DFT results

Task: estimate the DFT-PBEsol result for rhombohedral GdCsS2 (space group R-3m).
Answer: max. atomic spin moment ms 6.928 μ_B

Q: What does DFT-HSE06 give for rhombohedral HoLiSe2 (space group R-3m)?
A: The max. atomic spin moment ms is 3.958 μ_B.

Task: estimate the rVV10 result for monoclinic Sn2S3Te (space group C2/m) (remark: doubtful: it relaxed to a cell whose proportions differ from the given one's by over 8%).
Answer: calculated band-gap energy 0.24 eV

Q: What does DFT-r2SCAN give for a neutral vacant palladium site in tetragonal PdRu4Ti5 (space group P4/mmm) (40-atom supercell, elemental reference states)?
A: The ΔEf is 1.68 eV.

Q: What does BEEF-vdW give for tetragonal NiPd2CoFe4 (space group I4/mmm)?
A: The average DOS within approximately ±0.4 eV of the Fermi level is 0.842 states/eV per atom, the spin polarization P close to the Fermi level is -58.21 % and the max. atomic spin moment ms is 2.751 μ_B.

Task: estimate the DFT-r2SCAN result for a substitutional tin impurity at the antimony site in monoclinic PbFrSb (space group C2/m) (1 out of 12).
Answer: energy of substitution 0.79 eV

Q: What does DFT-PBEsol give for a (0 1 0)-oriented surface of orthorhombic Pt2YLa (space group Amm2) (slab thickness = 5.7 Å)?
A: The vacuum work function is 3.40 eV.

Q: What does SCAN+rVV10 give for a (1 0 0)-oriented surface of orthorhombic ZnCaSrP2 (space group Cmc2_1) (slab thickness = 8.2 Å)?
A: The calculated direct band gap is 1.081 eV.

Q: What does DFT-r2SCAN give for neutral hydrogen in an interstitial position in tetragonal Cu3AgPt (space group I4mm) (simulation box of 25 atoms) (remark: doubtful)?
A: The average DOS within approximately ±0.4 eV of the Fermi level is 0.340 states/eV per atom.

Task: estimate the DFT-PBEsol result for a neutral scandium-on-indium antisite defect (10-fold site) in hexagonal In4Co2Sc3 (space group P-6) (27-atom supercell, elemental reference states).
Answer: ΔEf 0.04 eV

Q: What does DFT-r2SCAN give for a (1 1 0)-oriented surface of tetragonal La4SrSe5 (space group I4/mmm) (slab thickness = 12.1 Å)?
A: The average nearest-neighbor distance ⟨dNN⟩ is 3.009 Å, the separation of the film's two opposite outermost atomic planes is 9.617 Å and the smallest interatomic separation is 2.934 Å.

Task: estimate the DFT (LDA) result for Cl substituting for Br in CsBeBr3 (space group R3m) (1 in 27).
Answer: calculated maximum bandgap in the neighbourhood of the Fermi energy 4.063 eV and calculated energy of the lowest unoccupied state relative to the highest occupied state 4.063 eV

Q: What does DFT-PBEsol give for orthorhombic Hf6YLa7 (space group Amm2)?
A: The volume per atom is 27.6 Å³ per atom.

Q: What does PBEsol+U give for cubic CoUSrBaO6 (space group F-43m) (remark: doubtful: it includes the strain energy of another functional's geometry)?
A: The mixing energy relative to Ba2UCoO6 and Sr2UCoO6 in the Fm-3m structure is 3.228 meV per atom.

Task: estimate the r2SCAN+D3(BJ)-ATM result for a (0 0 1)-oriented surface of monoclinic V2Al2O7 (space group C2/c) (slab thickness = 14.5 Å).
Answer: electron affinity 4.96 eV

Q: What does r2SCAN+D3(BJ) give for a neutral boron-on-aluminum antisite defect in orthorhombic Al2Ga3B3P8 (space group P222) (32-atom supercell, elemental reference states)?
A: The ΔEf is 0.90 eV.

Task: estimate the rev-vdW-DF2 result for a substitutional silver impurity at the indium site in cubic InCoRhSc (space group F-43m) (1 out of 8).
Answer: average DOS within approximately ±0.4 eV of the Fermi level 0.596 states/eV per atom

Task: estimate the mBEEF result for a substitutional sodium impurity at the tantalum site in wolframite-type gallium tantalate (1 out of 8).
Answer: net spin magnetization integrated over the cell 2.003 μ_B and max. atomic spin moment ms 0.710 μ_B

Task: estimate the r2SCAN+SOC result for a (0 1 0)-oriented surface of orthorhombic PdNb3 (space group Cmmm) (slab thickness = 6.6 Å).
Answer: vacuum work function 4.44 eV

Q: What does rVV10 give for a neutral vacant sulfur site (site 1 of 6) in trigonal Pt3Nb2S6Se4 (space group P3m1) (simulation box of 45 atoms)?
A: The average DOS within approximately ±0.4 eV of the Fermi level is 0.305 states/eV per atom.

Q: What does DFT-HSE06 give for orthorhombic AlCd2AgS4 (space group Ama2)?
A: The reciprocal of the direction-averaged inverse hole effective mass is 0.502 m₀.

Q: What does r2SCAN0 give for a substitutional carbon impurity at the silicon site in C40 tungsten disilicide (1 out of 18)?
A: The calculated maximum bandgap in the neighbourhood of the Fermi energy is 0.910 eV and the calculated energy of the lowest unoccupied state relative to the highest occupied state is 0.910 eV.
Experimentally, WSi2 (hexagonal, P6222) has a band gap of 0.4 eV (film, from temperature dependence of resistivity, resistivity versus temperature).

Q: What does DFT-HSE06 give for a neutral vacant selenium site (next to 2 Ca and 4 La) in tetragonal LaCa4Se5 (space group I4/mmm) (simulation box of 30 atoms)?
A: The average DOS within approximately ±0.4 eV of the Fermi level is 0.208 states/eV per atom.

Task: estimate the DFT-PBEsol result for a (10-11)-oriented surface of rhombohedral Cu6Pt (space group R-3m) (slab thickness = 10.4 Å).
Answer: surface energy γ 1.83 J/m²